{"compound": "Al(EtCp)Cl2 adsorbed on Al-terminated Ni2Al3(10-11)", "method": "r2SCAN+rVV10//rev-vdW-DF2", "remark": "the same calculation in rev-vdW-DF2 missed its lab check", "adsorption energy (negative if bound) [eV]": -2.48, "formation energy (against Al(s), CH4(g), HCl(g) and H2(g)) [eV]": 2.96}
{"compound": "NH3(ads) on Br-precovered Mo(321) with an Br areal density of 7.2 × 10^14 cm⁻²", "system": "slab area 1.11 × 10⁻¹⁴ cm² per cell", "method": "rev-vdW-DF2", "remark": "this method missed its lab check on clean surfaces", "adsorption energy (negative if bound) [eV]": -1.07, "change in adsorption energy from the clean surface (positive if weaker) [eV]": 0.12}
{"compound": "CH3NCHC(CH2)OH adsorbate on a Ni/Si-terminated NiSi(010) slab (bulk axes b < a < c)", "method": "optB88-vdW//rev-vdW-DF2", "remark": "the same calculation in rev-vdW-DF2 missed its lab check", "adsorption energy (negative if bound) [eV]": -2.68, "formation energy (against CH4(g), H2O(g), NH3(g) and H2(g)) [eV]": 3.06}
{"compound": "CH3 on CH2CHCH2/Ir(111) at a precoverage of 2.9 CH2CHCH2/nm²", "system": "slab area 1.03 × 10⁻¹⁴ cm² per cell", "method": "RPBE//rev-vdW-DF2", "remark": "the same calculation in rev-vdW-DF2 missed its lab check on clean surfaces", "adsorption energy (negative if bound) [eV]": -1.20, "change in adsorption energy from the clean surface (positive if weaker) [eV]": 0.48}
{"compound": "GaMe3 adsorbed on fluorinated MgO(111), with 13.1 bridging F per nm²", "system": "molecular adsorption, coverage 1.09 nm⁻²", "method": "RPBE-D3//r2SCAN+rVV10", "remark": "not checked against measurements", "adsorption energy (negative if bound) [eV]": -0.50}
{"compound": "HfCp(NMe2)3 adsorbed on hydroxylated bixbyite In2O3(111), with 3.4 bridging OH per nm²", "system": "molecular adsorption, coverage 0.56 nm⁻²", "method": "HSE06-D3//r2SCAN+rVV10", "remark": "not checked against measurements; a bond of the surface opens", "adsorption energy (negative if bound) [eV]": -1.65}
{"compound": "aniline adsorbed on a free monolayer of MoSe2", "system": "molecular adsorption, coverage 0.66 nm⁻²", "method": "rev-vdW-DF2//r2SCAN+rVV10", "remark": "not checked against measurements", "adsorption energy (negative if bound) [eV]": -0.57}
{"compound": "O3 adsorbed on bare tetragonal SrTiO3(001), SrO-ended", "system": "coverage 0.83 per nm², intact", "method": "rev-vdW-DF2//r2SCAN+rVV10", "remark": "the real surface's reconstruction is left out; at best metastable, as a reacted form is lower in r2SCAN+rVV10", "adsorption energy (negative if bound) [eV]": -1.30}
{"compound": "CHCCHCHCCH adsorbed on Rh(100)", "method": "RPBE//rev-vdW-DF2", "remark": "the same calculation in rev-vdW-DF2 missed its lab check", "adsorption energy (negative if bound) [eV]": -4.73, "formation energy (against CH4(g) and H2(g)) [eV]": 7.05}
{"compound": "SiMe3(NHSiMe3) adsorbed on bare GaAs(110)", "system": "molecular adsorption, coverage 0.74 nm⁻²", "method": "rev-vdW-DF2//r2SCAN+rVV10", "remark": "the same calculation in r2SCAN+rVV10 missed its lab check", "adsorption energy (negative if bound) [eV]": -0.63}
{"compound": "CoCp(CO)2 adsorbed on aminated monoclinic HfO2(001), with 3.8 bridging NH2 and 3.8 bridging OH per nm²", "system": "molecular adsorption, coverage 0.95 nm⁻²", "method": "rev-vdW-DF2//r2SCAN+rVV10", "remark": "not checked against measurements; the surface is metastable, as it has a lower form; at best metastable, as a reacted form is lower in r2SCAN+rVV10", "adsorption energy (negative if bound) [eV]": -0.56}
{"compound": "MoI4 on Si-terminated tetragonal MoSi2(112) with 19.4 preadsorbed Mo atoms per nm²", "system": "slab area 1.24 × 10⁻¹⁴ cm² per cell", "method": "rev-vdW-DF2", "remark": "this method missed its lab check on clean surfaces; the surface itself rearranges; the layer rearranges into a lower form than its reference; an adsorbed state may be short-lived; it may split as it lands", "adsorption energy (negative if bound) [eV]": -8.63}
{"compound": "Ru(EtCp)2 adsorbed on hydroxylated β-Ga2O3(010), with 5.8 terminal OH and 5.8 bridging OH per nm²", "system": "coverage 0.73 per nm², intact", "method": "RPBE-D3//r2SCAN+rVV10", "remark": "not checked against measurements", "adsorption energy (negative if bound) [eV]": -0.95}
{"compound": "CoH(PF3)4 adsorbed on the CH3-precovered (5.1 nm⁻²), Co/Si-terminated CoSi(100) surface", "system": "slab area 1.56 × 10⁻¹⁴ cm² per cell", "method": "rev-vdW-DF2", "remark": "this method missed its lab check on clean surfaces; it may split as it lands", "adsorption energy (negative if bound) [eV]": -0.43, "change in adsorption energy from the clean surface (positive if weaker) [eV]": 0.29}
{"compound": "O2/Re(0001), clean surface", "system": "molecular adsorption, coverage 0.95 nm⁻²", "method": "RPBE", "remark": "the same calculation in r2SCAN+rVV10 missed its lab check; at best metastable, as a reacted form is lower in r2SCAN+rVV10", "adsorption energy (negative if bound) [eV]": -0.81}
{"compound": "CH3CH(CH3)NCHCH3 adsorbed on Al-terminated NiAl(100)", "method": "RPBE//rev-vdW-DF2", "remark": "the same calculation in rev-vdW-DF2 missed its lab check", "adsorption energy (negative if bound) [eV]": -1.11, "formation energy (against CH4(g), NH3(g) and H2(g)) [eV]": 4.12}